Computed values

Task: estimate the PBEsol result for Sb2GaN2As (space group P3m1, trigonal) (remark: doubtful: the gap is so narrow that the bands may be inverted).
Answer: mean electron mass 0.13 m_e

Q: What does r2SCAN give for Cd4Hg2Se2TeS3 (space group C2)?
A: The mean electron mass is 0.07 m_e.

Task: estimate the LDA result for Cs2SrPbCl6 (space group Fm-3m).
Answer: mean electron mass 0.53 m_e

Task: estimate the LDA result for KLaGe2O6 (space group Imm2, orthorhombic).
Answer: mean electron mass 0.34 m_e

Task: estimate the TPSS result for CaAl2Se3S (space group Ccc2).
Answer: mean electron mass 0.47 m_e

Task: estimate the PBEsol result for AgZnNO4 (space group I-4, tetragonal).
Answer: mean electron mass 0.39 m_e

Q: What does LAK give for MgYNO (space group P4/mmm)?
A: The mean electron mass is 0.34 m_e.

Task: estimate the TPSS result for BaSr2CaO4 (space group Cmmm, orthorhombic).
Answer: mean electron mass 0.54 m_e

Task: estimate the r2SCAN result for LiScTe2 (space group P-3m1, trigonal).
Answer: mean electron mass 0.59 m_e

Task: estimate the r2SCAN result for Cd2GaBiO6 (space group R3).
Answer: mean electron mass 0.15 m_e

Q: What does r2SCAN give for SrPbHf2O6 (space group Imm2, orthorhombic)?
A: The mean electron mass is 0.49 m_e.

Q: What does AM05 give for Sr2SnSe3 (space group P-3m1, trigonal)?
A: The mean electron mass is 0.24 m_e.

Task: estimate the PBEsol result for Mg2GeSe4 (space group I-42m, tetragonal).
Answer: mean electron mass 0.72 m_e

Q: What does HLE16 give for K2SrSnS4 (space group I-42m, tetragonal)?
A: The mean electron mass is 1.16 m_e.

Q: What does r2SCAN give for Ag2InScO4 (space group P-3m1, trigonal)?
A: The mean electron mass is 0.39 m_e.

Task: estimate the HSE06 result for Be4Mg3Se2Te5 (space group R3m) (remark: doubtful).
Answer: mean electron mass 0.25 m_e

Q: What does PBEsol give for ZnSc2O4 (space group Fd-3m, cubic)?
A: The mean electron mass is 0.43 m_e.

Q: What does WC give for LuCoH6 (space group R-3m, rhombohedral)?
A: The mean electron mass is 0.64 m_e.

Task: estimate the HLE16 result for Pb2F2ClBr (space group P4mm).
Answer: mean electron mass 0.61 m_e

Q: What does rVV10 give for Y2AlInBr8 (space group P-1, triclinic) (remark: doubtful)?
A: The mean electron mass is 0.95 m_e.

Task: estimate the LDA result for Y2Se2Te (space group P-3m1, trigonal).
Answer: mean electron mass 0.38 m_e

Task: estimate the PBEsol result for ZnAl4Sb4S (space group R3m, rhombohedral).
Answer: mean electron mass 0.13 m_e

Q: What does AK13 give for Ca2Ge2PAs3 (space group C2, monoclinic) (remark: doubtful)?
A: The mean electron mass is 0.61 m_e.

Q: What does r2SCAN give for LiCaScF6 (space group P-6) (remark: doubtful)?
A: The mean electron mass is 4.60 m_e.

Task: estimate the PBEsol+D3(BJ) result for Ga5P4As (space group Imm2) (remark: doubtful).
Answer: mean electron mass 0.34 m_e

Q: What does PBEsol give for Sc2Cu2S2TeSe (space group Cm, monoclinic)?
A: The mean electron mass is 1.28 m_e.

Q: What does mBJ give for VNO (space group P2_1/c, monoclinic) (remark: doubtful)?
A: The mean electron mass is 2.75 m_e.

Q: What does PBEsol give for Ba4FeCuO6 (space group C2/m, monoclinic) (remark: doubtful: two programs disagree under PBEsol)?
A: The mean electron mass is 4.38 m_e.

Task: estimate the PBEsol result for MgCd3HgSeTe4 (space group Cm, monoclinic).
Answer: mean electron mass 0.05 m_e

Q: What does r2SCAN give for Na5F4Br (space group I4/m, tetragonal)?
A: The mean electron mass is 0.49 m_e.

Task: estimate the r2SCAN result for K2TlInI4 (space group P2/m, monoclinic).
Answer: mean electron mass 0.43 m_e

Q: What does mBJ give for Ga2AlP2Bi (space group I-4m2, tetragonal)?
A: The mean electron mass is 0.11 m_e.